Computed values

compound & space group & case & method & remark & result \\
\hline
(001) CsO4Br surface & I41/amd & 11.1 Å film & r²SCAN & - & electron affinity (EA) 3.29 eV \\
NaCrSi2O6 & C2/c & neutral antisite sodium on the chromium sublattice, 40-atom cell & DD-r2SCANH & doubtful & calculated largest eigenvalue gap in the neighborhood of the Fermi level 2.724 eV \\
Ca2Cu4Si3P & P4mm & As substituting for P, 1 in 4 & HSE06 & - & density of states within about 0.4 eV of the Fermi energy 0.203 states/eV per atom \\
InFeB2O6 & R-3 & lead incorporated on the indium sublattice, 1 in 4 & vdW-DF & not the ground state & total spin magnetic moment of the cell 19 Bohr magnetons; largest atomic spin magnetic moment 4.074 Bohr magnetons \\
(11-20) V2Mn3CoSi2 surface & R3m & 9.9 Å film & r2SCAN+rVV10 & doubtful: it includes the strain energy of another functional's geometry & surface energy γ 2.77 J/m2 \\
TiCoPtAl & R3m & neutral Pt-on-Co antisite, 32-atom cell & r2SCAN-L & doubtful: the moment doesn't fit the electron count, so bands are partly filled on this k-mesh & total spin magnetic moment of the cell 0.701 Bohr magnetons; largest atomic spin magnetic moment 1.469 Bohr magnetons \\
Sr2MoWO8 & I-4m2 & - & MS0 & - & cell volume per atom 17.1 Å^3/atom \\
(010) CuGe2As3 surface & Imm2 & 17.7 Å film & LDA & - & density of states within about 0.2 eV of the Fermi energy 0.188 states/eV per atom \\